Computed values

A (100)-oriented surface of Nb₂Fe in I4/mmm (film thickness 4.7 Å) was studied in r2SCAN+rVV10, where its magnetic moment equals 0.65 μB/atom.
A (010)-oriented surface of Mn₂HfWO₈ in Cmmm (film thickness 10.5 Å) was studied in r²SCAN (remark: not the ground state), where its magnetic moment equals 0.67 μB/atom.
rhombohedral NdOF in R-3m was studied in HSEsol, where its magnetic moment equals 1.00 μB/atom.
Within DFT-LDA, a (10-10)-oriented surface of UIrSn in P-62m (film thickness 18.9 Å) is found to have a magnetic moment of 0.69 μB/atom.
Within DFT-LDA, a (110)-oriented surface of Sc₂CoIn in P4/mmm (film thickness 8.9 Å) is found to have a magnetic moment of 0.00 μB/atom.
CoPt₂ in I4/mmm was studied in vdW-DF-cx, where its magnetic moment equals 0.86 μB/atom.
A (110)-oriented surface of Co₄Pt₅Zn in P4/mmm (film thickness 5.7 Å) was studied in r²SCAN, where its magnetic moment equals 1.03 μB/atom.
Within HSE12s, a film with its surfaces parallel to the (10-10) planes of dihafnium silicide (t ≈ 12 Å, outermost Hf atoms replaced with Ti) is found to have a magnetic moment of 0.23 μB/atom.
Within r²SCAN, a (100)-oriented surface of EuNiGe₃ in I4mm (film thickness 4.3 Å) is found to have a magnetic moment of 1.41 μB/atom.
Within r²SCAN, Ga₄Fe₄N in I4/mmm is found to have a magnetic moment of 0.65 μB/atom.
A film with its surfaces parallel to the (001) planes of Ni₄ZnO₅ (approximately 7 Å thick, {110} in cubic notation, with cobalt replacing the outermost nickel) was studied in r²SCAN, where its magnetic moment equals 1.00 μB/atom.
BaMn2Bi2 in P21/m was studied in HSE (remark: not the ground state; doubtful: it relaxed to a cell whose proportions differ from the given one's by over 8%), where its magnetic moment equals 1.98 μB/atom.
LiFePb₂O₆ in R3 was studied in LDA+U (remark: doubtful: the result may owe much to the strain of another method's geometry), where its magnetic moment equals 0.45 μB/atom.
A (100)-oriented surface of FeNi₆ in I4/mmm (film thickness 4.9 Å) was studied in r²SCAN, where its magnetic moment equals 1.11 μB/atom.
Within GGA-PBEsol, a (110)-oriented surface of Ti₂MoFe in P4/mmm (film thickness 6.4 Å) is found to have a magnetic moment of 0.17 μB/atom.
A (100)-oriented surface of Fe₄Pt₄Ni in I4/mmm (film thickness 8.1 Å) was studied in HISS, where its magnetic moment equals 1.75 μB/atom.
A film with its surfaces parallel to the (10-10) planes of Zr₆VGa₂ (~13 Å thick, indexed on the ordered crystal's axes, outermost Ga replaced by Al) was studied in GGA-PBEsol (remark: doubtful), where its magnetic moment equals 0.02 μB/atom.
A (110)-oriented surface of CoPt₂Ni in Pmm2 (film thickness 6.5 Å) was studied in HSE (remark: doubtful: the cells may be in different spin or electronic states, so their differences needn't come from the stated change), where its magnetic moment equals 1.02 μB/atom.
Within HSE, a (100)-oriented surface of BaEr₂NiO₅ in Immm (film thickness 3.7 Å) is found to have a magnetic moment of 0.89 μB/atom.
A (11-20)-oriented surface of NdTlS₂ in R-3m (film thickness 4.1 Å) was studied in HSE, where its magnetic moment equals 0.75 μB/atom.
Within r²SCAN, CeCoSb2 in P4/nmm (remark: doubtful) is found to have a magnetic moment of 0.15 μB/atom.
Within GGA-PBEsol, the (11-20) surface of Co2PdNi4 in R-3m (5.0 Å film) is found to have a magnetic moment of 0.97 μB/atom.
Rh₄Co₄Hg₄Al₃Ga in P-43m was studied in SOGGA, where its magnetic moment equals 0.05 μB/atom.
A (110)-oriented surface of Pt₃Ni₅ in P4/mmm (film thickness 7.5 Å) was studied in HSE, where its magnetic moment equals 0.80 μB/atom.